DFT results

When 4H-Si is calculated with DFT-r2SCAN, the mean specific surface energy of the Wulff polyhedron is 1.56 J m⁻², the area fraction of the dominant facet family in the Wulff shape is 47 %, the particle flatness (Wulff model) is 1, the equilibrium crystal shape (ECS) elongation is 1.11, the sphericity of the Wulff shape is 0.97 and the formation energy of a 5 nm nanoparticle is 0.246 eV/atom. In experiments on Si (Fd-3m), the surface energy is 1.23 J/m² ({111} implied).
We ran DFT-r2SCAN on hexagonal ZnMg2N2(10-10) surface (P63/mmc, no. 194) (remark: on (10−10), C next to Mg, H to Mg and N) and found that its r²SCAN barrier height Eb for dissociative chemisorption of gaseous CH4 is 0.64 eV, its r2SCAN CH4* dissociation barrier is 0.79 eV and its r2SCAN transition-state energy for CH4 dissociation is 0.64 eV.
We ran DFT-r2SCAN on trigonal Al6Pt3Ni(01-11) surface (P3m1, no. 156) (spin-unpolarized) and found that its surface energy γ is 1.6 J m⁻².
When the (11-28) surface of La2NS (P63/mmc) is calculated with DFT-r2SCAN, the surface energy γ is 0.9 J m⁻².
When tetragonal CaZrAsO8P (I-4m2, no. 119) is calculated with DFT-r2SCAN, the G is 72 GPa and the Young's modulus E is 186 GPa.
We ran the study of doping limits (r2SCAN, against HSE06's band edges) on rhombohedral ordered Mg0.375Cd0.625O (R-3m, no. 166) and found that its EF − EV at the p-type doping limit is 0.07 eV and its n-type doping limit below the CBM is -0.70 eV.
We ran DFT-r2SCAN on the (110) surface of Co2IrB (Pnma) (slab: large) and found that its adsorption energy of H2O calculated with the r²SCAN functional is -0.82 eV, its adsorption energy of NH3 calculated with the r²SCAN functional is -1.19 eV and its r²SCAN relative adsorption energy ΔΔE_ads(H2O − NH3) is 0.37 eV.
When hexagonal CoFeP(11-21) surface (P-62m, no. 189) (slab: large) is calculated with DFT-r2SCAN, the adsorption energy E_ads of F at the r2SCAN level is -0.70 eV.
When tetragonal AlCoPt2 (P4/mmm, no. 123) is calculated with DFT-r2SCAN, the G is 97 GPa and the Young's modulus E is 253 GPa.
We ran DFT-r2SCAN on cubic Ga2RhCo (Fm-3m, no. 225) (spin-unpolarized) and found that its V/N is 13 Å³/atom.
We ran r2SCAN+D4 on trigonal Bi3SCl7 (P3m1, no. 156) and found that its net magnetization is 0.0 μB per atom.
When trigonal CuYS2 (P3m1, no. 156) is calculated with DFT-r2SCAN, the net magnetization is 0.0 μB per atom.
When trigonal Nb6Mg3O11 (P-3m1, no. 164) is calculated with the study of doping limits (r2SCAN, against HSE06's band edges), the n-type doping limit below the CBM is -0.40 eV and the EF − EV at the p-type doping limit is -0.41 eV.
We ran r2SCAN+U on tetragonal V4CaO9 (P4/n, no. 85) and found that its K0 is 65 GPa.
When MgPdSn (F-43m) is calculated with DFT-r2SCAN, the theoretical density is 6.63 g/cm^3, the energy of cohesion is 3.57 eV/atom and the DOS at EF is 0.417 per eV per atom.
We ran DFT-r2SCAN on hexagonal Cr3SiTe3 (P63/m, no. 176) and found that its theoretical density is 5.52 g/cm^3, its signed distance to the hull of all other phases (positive above) is 178 meV atom⁻¹, its energy of cohesion is 3.36 eV/atom and its DOS at EF is 0.27 per eV per atom.
When hexagonal TlF2(10-10) surface (P63mc, no. 186) is calculated with DFT-r2SCAN (remark: about 0.7 eV less on a face of like energy; the crystal distorts in a learned potential), the semilocal ionization energy is 6.87 eV and the E_vac − E_CBM (semilocal DFT) is 5.23 eV.
We ran DFT-r2SCAN on orthorhombic PtBaAs2(131) surface (Cmcm, no. 63) and found that its vacuum work function is 3.6 eV.
When monoclinic Al3Co7(31-2) surface (C2/m, no. 12) is calculated with DFT-r2SCAN, the surface energy γ is 2.2 J m⁻².
We ran r2SCAN, with faces that a learned potential relaxed and DFT didn't on trigonal SnO2 (P321, no. 150) and found that its nanoparticle formation energy ΔEf at a size of 5 nm, using slab models relaxed only with a machine-learned interatomic potential is -1.654 eV/atom.
When tetragonal ReNb2(102) surface (I4/mmm, no. 139) is calculated with DFT-r2SCAN, the surface energy γ is 3.1 J m⁻².
We ran DFT-r2SCAN on orthorhombic Be4Ni3Co2Si2(100) surface (Immm, no. 71) and found that its vacuum work function is 4.9 eV.
When tetragonal Pb4InLaNa2 (I4/mmm, no. 139) is calculated with RPA on RPBE's orbitals, for r2SCAN+rVV10's lowest face, the γ_RPA is 0.53 J m⁻².
When rhombohedral Ca3GeSe3S (R3m, no. 160) is calculated with r2SCAN+rVV10, the enthalpy of formation is -1.8 eV/atom.
When trigonal ordered Hg0.8Cd0.2Te (P3m1, no. 156) is calculated with r2SCAN+rVV10, the theoretical density is 7.42 g/cm^3, the signed distance to the hull of all other phases (positive above) is 8 meV atom⁻¹ and the energy of cohesion is 1.91 eV/atom.
When rhombohedral Sr3GeSe3S (R3m, no. 160) is calculated with r2SCAN+rVV10, the theoretical density is 4.37 g/cm^3, the signed distance to the hull of all other phases (positive above) is 37 meV atom⁻¹ and the energy of cohesion is 4.49 eV/atom.
We ran rev-vdW-DF2 on hexagonal In2CuPd (P63/mmc, no. 194) and found that its net magnetization is 0.0 μB per atom.
We ran DFT-r2SCAN on monoclinic Al2MgSiN4 (Pc, no. 7) and found that its computed band gap Eg is 4.7 eV.
We ran DFT-r2SCAN on MnCu3As2 (P4mm) and found that its theoretical density is 7.48 g/cm^3, its signed distance to the hull of all other phases (positive above) is 42 meV atom⁻¹, its energy of cohesion is 3.55 eV/atom and its DOS at EF is 0.22 per eV per atom.
We ran RPBE on rhombohedral PtPd2Rh4(0001) surface (R3m, no. 160) and found that its energy of hydrogen adsorption with the revised Perdew–Burke–Ernzerhof (RPBE) functional is -0.33 eV.
We ran DFT-r2SCAN on orthorhombic Ir2Mo (Immm, no. 71) and found that its theoretical density is 18.24 g/cm^3, its signed distance to the hull of all other phases (positive above) is 122 meV atom⁻¹, its energy of cohesion is 6.84 eV/atom and its DOS at EF is 0.79 per eV per atom.
We ran DFT-HSE06 on orthorhombic ZnMgSiO4 (Pnma, no. 62) and found that its computed direct gap Eg^dir is 5.61 eV.